PBEsol (partly with r2SCAN force constants) + T-matrix and Boltzmann transport gives the Br_Si defect in Si-I (charge +1, no free-carrier scattering, 1e20 defects/cm³) (remark: the same calculation in r2SCAN missed its lab check on dopants that give free carriers; rough, as its electronic state depends on the k-points) a mean phonon-defect scattering rate from the force-constant change alone (1 THz) of 0.56 ns⁻¹, a mean phonon-defect scattering rate from the force-constant change alone (1.5 THz) of 3.1 ns⁻¹, a mean phonon-defect scattering rate from the force-constant change alone (2 THz) of 12 ns⁻¹, a mean phonon-defect scattering rate from the force-constant change alone (3 THz) of 230 ns⁻¹, a mean phonon-defect scattering rate from the force-constant change alone (4 THz) of 170 ns⁻¹ and a mean phonon-defect scattering rate from the force-constant change alone (6 THz) of 110 ns⁻¹.
transition-state theory with Eckart tunneling on PBE0-D3(BJ)//ωB97X-D3(BJ) predicts that the protonolysis reaction Zn(C2H5)2 + (CH3)2NNH2 → Zn(CH3N(CH3)NH)(C2H5) + C2H6 in the gas phase (remark: the same calculation in ωB97M-V missed its lab check on rates) has a log10 of the rate constant in cm³ molecule⁻¹ s⁻¹ (100 °C, high-pressure limit) of -26.0, a log10 of the rate constant in cm³ molecule⁻¹ s⁻¹ (200 °C, high-pressure limit) of -23.9, a log10 of the rate constant in cm³ molecule⁻¹ s⁻¹ (300 °C, high-pressure limit) of -22.5 and a log10 of the rate constant in cm³ molecule⁻¹ s⁻¹ (400 °C, high-pressure limit) of -21.5.
B2GP-PLYP-D3(BJ)//ωB97X-D3(BJ) gives the reaction ReI5(g) + e⁻ → ReI4⁺(g) + I(g) + 2e⁻ (remark: not checked against measurements) a thermochemical threshold energy at 0 K of 8.87 eV.
r2SCAN gives the N_O–v_O complex in rutile O2Sn [P4_2/mnm, tetragonal] (charge +1) (remark: such values missed their lab check) an initial-state O 1s binding-energy shift from the perfect crystal (mean over 4 atoms 2.6 Å from the defect's centre) of 0.32 eV, an initial-state O 1s binding-energy shift from the perfect crystal (mean over 4 atoms 3.8 Å from the defect's centre) of 0.72 eV, an initial-state O 1s binding-energy shift from the perfect crystal (mean over 3 atoms 4.0 Å from the defect's centre) of 0.23 eV and an initial-state O 1s binding-energy shift from the perfect crystal (one atom 5.5 Å from the defect's centre) of 0.60 eV.
HSE06-D3(BJ)//r2SCAN+rVV10 gives the reaction Ga* + 3 F* + SiCl4(g) → GaF2Cl(g) + SiFCl3(g) at the added Ga atom (originally bonded to 6 F) on GaF3(01-12) with one added GaF3 unit (2.01 nm² cell) (remark: r2SCAN+rVV10 missed its lab check on which materials etch) an overall reaction energy per atom removed of 1.58 eV.
optB88-vdW//rev-vdW-DF2 gives the SiH3Br/TiSi(210) adsorption system (Si-terminated surface, crystal axes chosen so that b < c < a) (remark: the same calculation in rev-vdW-DF2 missed its lab check) an adsorption energy (negative if bound) of -1.50 eV and a formation energy (against SiH4(g), HBr(g) and H2(g)) of -2.26 eV.
rev-vdW-DF2//r2SCAN+rVV10 gives the etch step (*Ge)2(*SiH)GeH + F2(g) → (*Ge)(*SiH)GeHF + *GeF (F2 breaking the Ge-Ge back bond) on H-terminated Si0.5Ge0.5(100)-(2×1) surface with one H per dimer atom (1.22 nm² cell) (remark: not checked against measurements; one random arrangement of the alloy) a reaction energy (from the separated reactants to the product) of -5.34 eV.
r2SCAN+rVV10 on rescaled rev-vdW-DF2 geometries predicts that Cu(100) with one Cu atom 3.6 Å below the surface replaced by Ag (remark: the same calculation in rev-vdW-DF2 missed its lab check on pure metals) has a substitution energy (Ag taken from solid Ag, Cu returned to solid Cu) of 0.52 eV and a segregation energy (from the like site 5.4 Å deep, negative if this site is favored) of 0.00 eV.
a mean-field microkinetic model on rev-vdW-DF2 (worse than guessing on published processes) predicts that thermal ALD of molybdenum films on Mo(110) from MoF5, with HCOOH as the second reactant (doses: 10 Pa for 2 s then 100 Pa for 10 s, with 5 s purges) (remark: this model missed its lab check; saturation is unsure, as dense layers rebuild the surface; rests on which adsorbates are assumed to crowd each other; by-products leave only because the model's crowding weakens their binding; near this end, the outcome rests on a by-product's vapour pressure, which is very unsure) has a highest temperature of the ALD window (scanned from 50 to 400 °C) of 100 °C.
LAK on r2SCAN geometries predicts that a Zn atom (bonded to 3 O and 1 H; to 4 O without the defect; 1.88 Å from the defect) at an O vacancy holding one H (charge +1; as H on metal; the missing O was bonded to 1 In and 3 Zn; nearest metals Zn at 1.9 Å, Zn at 2.0 Å, In at 2.0 Å, Zn at 2.8 Å and Zn at 3.3 Å) in amorphous-phase InGaZnO4 (remark: such values missed their lab check; a learned potential made the glass; includes a lasting rearrangement of the glass) has a quadrupole coupling C_Q of ⁶⁷Zn of -23.3 MHz.
r2SCAN-D4//ωB97X-D3(BJ) predicts that gaseous LuMe (name: methyllutetium) (remark: not checked against measurements) has a vertical ionization energy of 6.29 eV and an adiabatic ionization energy of 6.28 eV.
optB88-vdW//rev-vdW-DF2 predicts that the reaction Al(CH3CH(CH2)CH3)2(CH3CH(CH3)O)* → Al(CH3CH(CH2)CH3)(CH3CH(CH3)O)* + CH3CH(CH2)CH3* on Al-terminated Al3Ti(110) (remark: the same calculation in rev-vdW-DF2 missed its lab check; no saddle, as the path falls straight to the products) has an energy of the proposed path's top above the adsorbed reactant of 0.03 eV and an energy of the proposed path's top relative to the gas-phase reactant of -2.08 eV.
r2SCAN (VASP) predicts that Zr on Si's site at the double Shockley stacking fault (6,2) on (0001) in hexagonal CSi [P6_3mc, hexagonal] (4H polytype, Zhdanov numbers counted towards the Si face, charge 0) (remark: not checked against measurements) has a segregation energy (on the site nearest the fault plane, negative if bound, from the bulk's cubic site) of 0.218 eV and a segregation energy (on the lowest site near the fault, negative if bound, from the bulk's cubic site) of 0.211 eV.
RPBE//PBE0-D3(BJ) gives the gas-phase reaction Sc(Me-amd)3 → Sc(CH3NC(CH2)NCH3)(Me-amd) + HMe-amd (HMe-amd: N,N'-dimethylacetamidine, Me-amd: N,N'-dimethylacetamidinate) (remark: not checked against measurements) a reaction enthalpy at 298 K of 203.4 kJ/mol.
r2SCAN on r2SCAN+rVV10 geometries predicts that a surface O atom (bonded to H and 2 Al, and to Sn of the adsorbate; donating 2 H bonds to O; 0.1 Å above the adsorbate-free surface's top heavy atom) beside intact adsorbed Sn(OMe)4 on α-Al2O3 (0001) (hydroxylated, bridging OH: 15.3 nm⁻²) (coverage 0.73 per nm²) has a Bader charge of O (ground state) of -1.43 e and a Bader charge of O (with the core hole, counting its charge) of -0.94 e.
CCSD(T)//ωB97X-D3(BJ) gives the gas-phase dissociation TiCl3(NHMe) → TiCl2(NHMe) + Cl (remark: not checked against measurements; some of this molecule's thresholds have a large triples correction) a bond dissociation energy at 0 K of 4.22 eV.